Calculated properties

ScHfTi2C4 (P2/m) / DFT-PBEsol / formation enthalpy: -0.77 eV/atom
TaNbCN (P6_3mc, #186) / r²SCAN+SOC / formation enthalpy: -0.95 eV/atom
Bi3SbSeTe5 (Cm, #8) / SevenNet-0+D3(BJ) (machine-learned potential) / formation enthalpy: -0.26 eV/atom
VZr2Se3S3 (P1) / BEEF-vdW / formation enthalpy: -1.19 eV/atom
AgCo4Sn (F-43m) / TM / formation enthalpy: 0.15 eV/atom
BTe (R-3m) / r²SCAN+D3(BJ) / formation enthalpy: 0.13 eV/atom
Al2SSe2 (Imm2) / r²SCAN+D4 (remark: doubtful: it includes the strain energy of another functional's geometry) / formation enthalpy: -1.09 eV/atom
Ti2GeN (R-3m, #166) / DFT-PBEsol / formation enthalpy: -1.28 eV/atom
PtRu3 (Pm-3m, #221) / PET-OMAD-S (machine-learned potential) / formation enthalpy: 0.09 eV/atom
CaY2InN (P4/mmm, #123) / DFT (r2SCAN) / formation enthalpy: -1.12 eV/atom
ordered ZnGe0.5Si0.5N2 (I-42m, #121) / DFT (r2SCAN) / formation enthalpy: -0.58 eV/atom
MoAs2 (C2/m), started as C2/m / DFT (r2SCAN) / formation enthalpy: -0.28 eV/atom
Pd5Pb (C2/m, #12) / LAK (remark: doubtful: it includes the strain energy of another functional's geometry) / formation enthalpy: -0.12 eV/atom
WTi3Si2Ge2 (Pmmm, #47) / DFT (r2SCAN) / formation enthalpy: -0.29 eV/atom
InMgF3 (Pm-3m, #221) / DFT-PBEsol / formation enthalpy: -2.73 eV/atom
Zr6MnIn2 (P-62m) / OFR2 (remark: doubtful: it includes the strain energy of another functional's geometry) / formation enthalpy: -0.24 eV/atom
MgAuP (P4/nmm, #129) / TPSS (remark: doubtful: it includes the strain energy of another functional's geometry) / formation enthalpy: -0.26 eV/atom
ordered Cs0.5K0.5CaP (P4mm, #99) / DFT (LDA) / formation enthalpy: -0.86 eV/atom
TaSiC2 (R3m, #160) / DFT (r2SCAN) / formation enthalpy: -0.02 eV/atom
Zr2AgCu (P4mm) / PET-MAD-S 1.6 (machine-learned potential) / formation enthalpy: -0.12 eV/atom
ordered AgIn0.5Ga0.5O2 (P-6m2, #187) / MS0 (remark: doubtful: it includes the strain energy of another functional's geometry) / formation enthalpy: -1.20 eV/atom
SrZnCdF6 (P312) / DFT-PBEsol / formation enthalpy: -2.77 eV/atom
Co2PdSn4 (R-3m) / r²SCAN-L / formation enthalpy: -0.10 eV/atom
Ti5Co (P4/mmm, #123) / DFT (r2SCAN) / formation enthalpy: -0.10 eV/atom
ordered Zn0.5Hg0.5Se (Cmmm, #65) / r²SCAN+D3(BJ) (remark: doubtful: it includes the strain energy of another functional's geometry) / formation enthalpy: -0.48 eV/atom
Y2HfN (Immm) / PET-OMat-S (machine-learned potential) / formation enthalpy: -0.84 eV/atom
BaMgZn2Al2 (P-3m1) / GAM / formation enthalpy: 0.18 eV/atom
ZrIr2Cu (P4/mmm) / DFT (LDA) (remark: doubtful: it includes the strain energy of another functional's geometry) / formation enthalpy: -0.53 eV/atom
MoPt2Cu (P4/mmm) / SevenNet-l3i5 (machine-learned potential) / formation enthalpy: -0.30 eV/atom
Ba2ZnIn3 (Cm, #8) / hybrid DFT (HSE06) (remark: doubtful: it includes the strain energy of another functional's geometry) / formation enthalpy: -0.49 eV/atom
Ga5AsSb4 (Cm) / hybrid DFT (HSE06) / formation enthalpy: -0.28 eV/atom
Li2TlGaTe4 (I-4, #82) / r²SCAN+D4 (remark: doubtful: it includes the strain energy of another functional's geometry) / formation enthalpy: -0.63 eV/atom